Simulation summary

| crystal | symmetry | functional | result |
|---|---|---|---|
| ScZr$_6$Zn$_2$ | C2/m, no. 12 | r²SCAN | resistivity–mean free path product along the worst axis 27.0 ×10⁻¹⁶ Ω m² |
| Ca$_3$MgNi$_2$ | C2/m, no. 12 | r2SCAN+rVV10 | resistivity–mean free path product along the worst axis 28.3 ×10⁻¹⁶ Ω m² |
| Sc$_2$NiPt$_2$ | Immm, no. 71 | r²SCAN | resistivity–mean free path product along the worst axis 17.3 ×10⁻¹⁶ Ω m²; degree of transport spin polarisation 4 % |
| ZnMnCrS$_4$ | Imma, no. 74 | r²SCAN | resistivity–mean free path product along the worst axis 67.9 ×10⁻¹⁶ Ω m²; degree of transport spin polarisation 100 % |
| YGa2Al | Pnma | r²SCAN | resistivity–mean free path product along the worst axis 70.3 ×10⁻¹⁶ Ω m² |
| FePt$_2$ | Cmcm, no. 63 | r²SCAN | resistivity–mean free path product along the worst axis 18.4 ×10⁻¹⁶ Ω m²; degree of transport spin polarisation 45 % |
| CaLa$_3$Cu$_2$ | Pmc2$_1$, no. 26 | r²SCAN | resistivity–mean free path product along the worst axis 31.1 ×10⁻¹⁶ Ω m² |
| Nd$_3$MnBi$_5$ | P6$_3$/mcm, no. 193 | r2SCAN+rVV10 | resistivity–mean free path product along the worst axis 52.0 ×10⁻¹⁶ Ω m²; degree of transport spin polarisation -28 % |
| Ta$_6$Nb$_3$Zn | P2$_1$/m, no. 11 | r²SCAN | resistivity–mean free path product along the worst axis 16.7 ×10⁻¹⁶ Ω m² |
| Cs$_3$Ag$_2$YF$_9$ | P$\bar{3}$m1, no. 164 | r²SCAN | resistivity–mean free path product along the worst axis 373 ×10⁻¹⁶ Ω m²; degree of transport spin polarisation -100 % |
| NbNiAuZn | P4mm, no. 99 | r²SCAN | resistivity–mean free path product along the worst axis 13.2 ×10⁻¹⁶ Ω m² |
| MnCo$_4$Ga$_5$ | P4/mmm, no. 123 | r²SCAN | resistivity–mean free path product along the worst axis 42.6 ×10⁻¹⁶ Ω m² |
| Sc3Zr3TiN8 | R-3m | r²SCAN | resistivity–mean free path product along the worst axis 26.2 ×10⁻¹⁶ Ω m² |
| Ag$_7$Zn$_3$Al$_2$ | P$\bar{1}$, no. 2 | r²SCAN | resistivity–mean free path product along the worst axis 16.7 ×10⁻¹⁶ Ω m² |
| Y$_2$Ru$_3$Si | P6$_3$/mmc, no. 194 | r²SCAN | resistivity–mean free path product along the worst axis 19.8 ×10⁻¹⁶ Ω m²; degree of transport spin polarisation -27 % |
| BaMgAg$_2$ | R3m, no. 160 | r²SCAN | resistivity–mean free path product along the worst axis 33.8 ×10⁻¹⁶ Ω m² |